Simulation summary

Task: estimate the r²SCAN result for IrLiNdO₆Pb (space group Pc).
Answer: incompressibility 100 GPa

Task: estimate the r²SCAN result for AlB₄Co (space group Cmmm).
Answer: incompressibility 214 GPa